Computed values

According to rVV10, C8H26Al2N4 (P-1) (remark: doubtful: the cell isn't fully relaxed) has a calculated smallest direct gap of 3.604 eV.